We ran r²SCAN+rVV10 shifted to the HSE06 gap on Cs2CaHg2Se4 (space group C2/m) and found that its static index of refraction (electronic only) is 2.41, its electronic dielectric constant is 5.83, its refractive index at 589 nm is 2.76, its long-wavelength birefringence is 0.160, its birefringence at 589 nm is 0.294 and its absorption threshold for vertical transitions at α = 1 μm⁻¹ is 1.98 eV.
When rhombohedral TlCeS$_{2}$ (space group R$\bar{3}$m, no. 166) is calculated with r²SCAN+rVV10 shifted to the HSE06 gap, the static index of refraction (electronic only) is 2.29, the electronic dielectric constant is 5.25, the refractive index at 589 nm is 2.37, the long-wavelength birefringence is 0.007, the birefringence at 589 nm is 0.012 and the absorption threshold for vertical transitions at α = 1 μm⁻¹ is 3.21 eV.
When rhombohedral Li$_{2}$HfTeO$_{6}$ (space group R3, no. 146) is calculated with r²SCAN shifted to the HSE06 gap, the static index of refraction (electronic only) is 1.90, the electronic dielectric constant is 3.62, the refractive index at 589 nm is 1.93, the long-wavelength birefringence is 0.009, the birefringence at 589 nm is 0.011 and the Abbe number is 45.
When TlEuBr3 (space group Cmcm) is calculated with r²SCAN+rVV10 shifted to the HSE06 gap, the static index of refraction (electronic only) is 1.92, the electronic dielectric constant is 3.68, the refractive index at 589 nm is 1.98, the long-wavelength birefringence is 0.044, the birefringence at 589 nm is 0.065 and the absorption threshold for vertical transitions at α = 1 μm⁻¹ is 2.76 eV.
When CuAuSe3S (space group P21/m) is calculated with r²SCAN shifted to the HSE06 gap, the static index of refraction (electronic only) is 3.79, the electronic dielectric constant is 14.4, the refractive index at 589 nm is 3.96, the long-wavelength birefringence is 0.757, the birefringence at 589 nm is 1.000 and the absorption threshold for vertical transitions at α = 1 μm⁻¹ is 1.27 eV.
We ran r²SCAN+U shifted to the HSE06 gap on monoclinic CaFe$_{3}$O(PO$_{4}$)$_{3}$ (space group P2$_{1}$/m, no. 11) and found that its static index of refraction (electronic only) is 1.82, its electronic dielectric constant is 3.31, its refractive index at 589 nm is 1.87, its long-wavelength birefringence is 0.037, its birefringence at 589 nm is 0.047 and its Abbe number is 19.
We ran r²SCAN shifted to the HSE06 gap on hexagonal Li$_{9}$Mg$_{3}$(PO$_{4}$)$_{4}$F$_{3}$ (space group P6$_{3}$, no. 173) and found that its static index of refraction (electronic only) is 1.55, its electronic dielectric constant is 2.40, its refractive index at 589 nm is 1.56, its long-wavelength birefringence is 0.003, its birefringence at 589 nm is 0.003 and its Abbe number is 89.
We ran r²SCAN shifted to the HSE06 gap on tetragonal silver tetrafluoroaurate (AgAuF$_{4}$) (space group I4/mcm, no. 140) and found that its static index of refraction (electronic only) is 1.92, its electronic dielectric constant is 3.68, its refractive index at 589 nm is 2.07, its long-wavelength birefringence is 0.199, its birefringence at 589 nm is 0.268 and its Abbe number is 5.7.